CdSiN2 (space group R3m) was studied in PBE+D3, where its volume equals 12.3 Å³/atom.

SnHgS2 (space group P-6m2) was studied in LDA, where its volume equals 28.0 Å³/atom.